Q: What does PBEsol give for a (001)-oriented orthorhombic PdSi surface (9.1 Å film)?
A: The mean distance to the nearest neighbour is 2.416 Å, the distance between the film's outermost nuclei is 8.015 Å and the shortest distance between two atoms is 2.397 Å.

Q: What does PBE+D3(BJ) give for a 2D sheet of ordered AlTe$_{0.5}$Se$_{0.5}$ [R3m, rhombohedral] (2 layers)?
A: The mean distance to the nearest neighbour is 2.550 Å, the height between the outermost atoms is 13.36 Å and the mean spacing of the layers is 8.341 Å.

Q: What does rev-vdW-DF2 give for a 2D sheet of PbSe [Cmcm, orthorhombic] (2 layers)?
A: The mean distance to the nearest neighbour is 2.831 Å, the height between the outermost atoms is 8.845 Å and the mean spacing of the layers is 5.995 Å.

Task: estimate the PBEsol result for a (110)-oriented rock-salt ZrN surface (8.0 Å film).
Answer: mean distance to the nearest neighbour 2.177 Å, distance between the film's outermost nuclei 6.269 Å and shortest distance between two atoms 2.147 Å

Task: estimate the PBEsol result for the (010) surface of Cd2ZnTe3 [Imm2] (6.7 Å film).
Answer: mean distance to the nearest neighbour 2.683 Å, distance between the film's outermost nuclei 4.690 Å and shortest distance between two atoms 2.631 Å

Q: What does PBEsol give for a (100)-oriented ZrPtSi$_{2}$ surface [Pmn2$_{1}$, orthorhombic] (8.1 Å film)?
A: The mean distance to the nearest neighbour is 2.532 Å, the distance between the film's outermost nuclei is 6.279 Å and the shortest distance between two atoms is 2.461 Å.

Q: What does PBEsol give for a (010)-oriented AuCuSn$_{8}$ surface [C222, orthorhombic] (17.4 Å film)?
A: The mean distance to the nearest neighbour is 2.743 Å, the distance between the film's outermost nuclei is 14.34 Å and the shortest distance between two atoms is 2.675 Å.

Q: What does rev-vdW-DF2 give for a (110)-oriented slab of PbS (about 8 Å thick, with Zn for the outermost Pb)?
A: The mean distance to the nearest neighbour is 2.506 Å, the height between the outermost atoms is 5.845 Å and the distance from a replaced site to the nearest atom of the rest of the film is 2.300 Å.